r²SCAN predicts that Pb2Sc4Ta3N6 (No. 160) has a calculated density of 9.70 g/cc, a decomposition energy ΔEd (compound minus competing phases) of 144 meV atom⁻¹, a cohesive energy Ec of 6.40 eV per atom and a D(EF) of 0.22 per eV per atom.

r2SCAN+rVV10 gives LuCoScSbI2 (R3m) a calculated density of 6.46 g/cc, a decomposition energy ΔEd (compound minus competing phases) of 90 meV atom⁻¹ and a cohesive energy Ec of 4.25 eV per atom.

r²SCAN gives InNbO4 (No. 13) a calculated density of 6.22 g/cc, a decomposition energy ΔEd (compound minus competing phases) of -54 meV atom⁻¹ and a cohesive energy Ec of 5.85 eV per atom.

r²SCAN gives Cu2In2Sn (No. 139) a calculated density of 8.12 g/cc, a decomposition energy ΔEd (compound minus competing phases) of 218 meV atom⁻¹, a cohesive energy Ec of 3.00 eV per atom and a D(EF) of 0.31 per eV per atom.